At the PET-OMat-S (machine-learned potential) level, niobium tungsten silicide (Nb4WSi3) (I4/mcm) shows a lowest zone-center optical phonon frequency (negative if imaginary) of 105.2 cm-1.

At the GGA-PBEsol level, W3CrB4 (Imm2) shows a lowest zone-center optical phonon frequency (negative if imaginary) of 126.6 cm-1.

According to GGA-PBEsol, barium nickel oxide (Ba3Ni2O6) (I4/mmm) has a lowest zone-center optical phonon frequency (negative if imaginary) of 66.47 cm-1.

According to PET-OMat-S (machine-learned potential), Rh2Ni3 intermetallic (Immm) has a lowest zone-center optical phonon frequency (negative if imaginary) of 104.7 cm-1.

According to GGA-PBEsol, ScPd6Ga2 intermetallic (C2/m) has a lowest zone-center optical phonon frequency (negative if imaginary) of 40.67 cm-1.

At the EAM (force field) level, Co2AgAl4 intermetallic (R3m) (remark: doubtful: it relaxed to a cell whose proportions differ from the given one's by over 8%) shows a lowest zone-center optical phonon frequency (negative if imaginary) of 48.43 cm-1.

According to GGA-PBEsol, Cr5Al intermetallic (P4/mmm) (remark: doubtful) has a lowest zone-center optical phonon frequency (negative if imaginary) of 143.3 cm-1.

According to PET-MAD-S 1.6 (machine-learned potential), NbVMo2 intermetallic (Fm-3m) has a lowest zone-center optical phonon frequency (negative if imaginary) of 181.9 cm-1.

At the PET-OMat-S (machine-learned potential) level, V4Ru4Ni5 intermetallic (I4/m) shows a lowest zone-center optical phonon frequency (negative if imaginary) of 81.63 cm-1.

According to GGA-PBEsol, CoPt2Ni intermetallic (R-3m) has a lowest zone-center optical phonon frequency (negative if imaginary) of 63.19 cm-1.

At the GGA-PBEsol level, indium gallium telluride (In3GaTe4) (R-3m) shows a lowest zone-center optical phonon frequency (negative if imaginary) of 46.31 cm-1.

At the GGA-PBEsol level, Ru3Pt5 (P4/mmm) shows a lowest zone-center optical phonon frequency (negative if imaginary) of 49.41 cm-1.